First-principles data

compound  space group  case  functional  remark  m_e* [m_0]
TiSiO4  F-43m  -  LDA+U  -  4.87
ordered Al0.5Ga1.5O3  No. 146  +1.5% (0001) biaxial strain  LDA  -  0.27
tetraphosphorus pentasulfide  No. 11  applied [100]–[010] shear of +3.6%  PBEsol+D3(BJ)  doubtful  0.78
MgIn2HfO6  No. 164  +1.5% [11-20] uniaxial strain  r2SCAN+D3(BJ)-ATM  -  0.33
NaLaW2Se8  No. 82  -  PBEsol  -  0.96
ordered AlTe0.375Se0.375S0.25  No. 6  -  PBE+D3  -  0.56
InFe3O6  R3  -  revPBE  doubtful  3.52
Ba2ZrPbO6  Fm-3m  +0.75% biaxial strain in the (111) plane  PBE  -  0.36
cesium thallium trichloride  No. 225  -1% [110] uniaxial strain  PBEsol  doubtful  0.25
ordered Mg0.5Zn0.5Cl2  No. 10  -  LDA  -  0.40
ordered MgS0.5Se0.5  No. 123  -1.5% [110] uniaxial strain  PBEsol  -  0.31
AlN  Fm-3m  at 6 GPa  PW91  -  0.39